Simulation summary

transition-state theory on HSE06-D3(BJ)//r2SCAN+rVV10 gives the etch step (*Si)2(*SiH)SiH + HCl(g) → (*Si)2SiHCl + *SiH2 (HCl breaking the Si-Si dimer bond; doped with P; P in place of a subsurface Si, two bonds from the site) on Si(100)-(2×1), with one H on each dimer atom (1.18 nm² cell) (remark: r2SCAN+rVV10 missed its lab check on barriers; a state is metallic, and so sensitive to the k-mesh; for very heavy doping, and the dopant's effect is uncertain by about 0.1 eV; its electronic state is in doubt) a log₁₀[r(1 Torr, 25 °C)/s⁻¹] for reaction from the gas phase (r per free site) of -14.9, a log₁₀[r(1 Torr, 250 °C)/s⁻¹] for reaction from the gas phase (r per free site) of -6.8, a log₁₀[r(1 Torr, 600 °C)/s⁻¹] for reaction from the gas phase (r per free site) of -2.3, a log10 k (k in s⁻¹, reaction from the adsorbed state, 25 °C) of -8.8 and a log10 k (k in s⁻¹, reaction from the adsorbed state, 250 °C) of 0.3.

transition-state theory on r2SCAN+rVV10 predicts that the etch step (*O)SiF3 + H2O(g) → *OH + SiF3(OH)(g) (H2O breaking the last Si-O back bond; once the site has reacted with 1 HF) on amorphous SiO2 with 4.1 F per nm² (at the Si that starts bonded to F at 1.56, F at 1.57, F at 1.57 and O at 1.61 Å, whose 1.61 Å bond breaks, 1.45 nm² cell) (remark: this method missed its lab check on barriers; one patch of a glass that a learned potential made; one site of one small amorphous model; the surface is metastable, as it has a lower form) has a log₁₀[r(1 Torr, 25 °C)/s⁻¹] for reaction from the gas phase (r per free site) of -7.5, a log₁₀[r(1 Torr, 250 °C)/s⁻¹] for reaction from the gas phase (r per free site) of -3.4, a log₁₀[r(1 Torr, 600 °C)/s⁻¹] for reaction from the gas phase (r per free site) of -1.1, a log10 k (k in s⁻¹, reaction from the adsorbed state, 25 °C) of -2.4, a log10 k (k in s⁻¹, reaction from the adsorbed state, 250 °C) of 3.8 and a log10 k (k in s⁻¹, reaction from the adsorbed state, 600 °C) of 7.0.

transition-state theory on HSE06-D3(BJ)//r2SCAN+rVV10 with a ωB97M-V cluster correction gives the etch step (*GeH)(*Si)2SiH + HF(g) → (*GeH)(*Si)SiHF + *SiH (HF breaking the Si-Si back bond) on H-terminated Si0.5Ge0.5(100)-(2×1) with one H per dimer atom (Si site, nearest neighbors before the step: H 1.49 Å, Si 2.35 Å, Si 2.36 Å, Ge 2.46 Å, bond broken: 2.36 Å, cell area: 1.22 nm²) (remark: r2SCAN+rVV10 missed its lab check on barriers; one random arrangement of the alloy) a log₁₀[r(1 Torr, 25 °C)/s⁻¹] for reaction from the gas phase (r per free site) of -22.5, a log₁₀[r(1 Torr, 250 °C)/s⁻¹] for reaction from the gas phase (r per free site) of -11.4, a log₁₀[r(1 Torr, 600 °C)/s⁻¹] for reaction from the gas phase (r per free site) of -5.4, a log10 k (k in s⁻¹, reaction from the adsorbed state, 25 °C) of -16.5 and a log10 k (k in s⁻¹, reaction from the adsorbed state, 250 °C) of -4.3.

transition-state theory on RPBE//r2SCAN+rVV10 gives the reaction PH3(g) + H* → PH2* + H2(g) (exchange with a surface group; the two bonds swap partners) at a surface Ge atom on (2×1) phase of H-covered Ge(001) (surface cell area 2.56 nm²) (remark: not checked against measurements) a log10 of the gas-surface reaction rate in s⁻¹ per free site at a reactant gas pressure of 1 Torr and 300 °C of -15.7, a log10 of the gas-surface reaction rate in s⁻¹ per free site at a reactant gas pressure of 1 Torr and 400 °C of -12.9 and a log10 of the gas-surface reaction rate in s⁻¹ per free site at a reactant gas pressure of 1 Torr and 500 °C of -10.8.